Simulation summary

Within r2SCAN+rVV10, P63mc CdSe(10-10) on F-43m SiC(100), fit 2 is found to have a shortest distance across the interface of 2.05 Å and an interface dipole of -1.54 eV.

Within hybrid DFT (HSE06), wurtzite-derived cadmium germanium nitride (remark: or more) is found to have a minimum vertical separation between the two lowest conduction bands near the CBM (HSE06) of 3 eV.